## CsBrF (space group I4/mmm)
r2SCAN+rVV10 results
rms displacement at 298 K (Cs, c): 0.155 Å
rms displacement at 298 K (Cs, perpendicular to c): 0.157 Å
rms displacement at 298 K (Br, c): 0.162 Å
rms displacement at 298 K (Br, perpendicular to c): 0.164 Å
rms displacement at 298 K (F, c): 0.154 Å
rms displacement at 298 K (F, perpendicular to c): 0.177 Å

## BaCu2O3 (space group Cmmm, No. 65)
r2SCAN results
rms displacement at 298 K (Ba, a): 0.077 Å
rms displacement at 298 K (Ba, b): 0.096 Å
rms displacement at 298 K (Ba, c): 0.084 Å
rms displacement at 298 K (Cu, a): 0.067 Å
rms displacement at 298 K (Cu, b): 0.064 Å
rms displacement at 298 K (Cu, c): 0.104 Å

## Ba2Ho(BO3)2Cl (space group P21/m)
r2SCAN results
rms displacement at 298 K (Cl, a): 0.109 Å
rms displacement at 298 K (Cl, b): 0.146 Å
rms displacement at 298 K (Cl, c): 0.166 Å

## perovskite dysprosium orthogallate
r2SCAN results
rms displacement at 298 K (O, a): 0.071 Å
rms displacement at 298 K (O, b): 0.073 Å
rms displacement at 298 K (O, c): 0.072 Å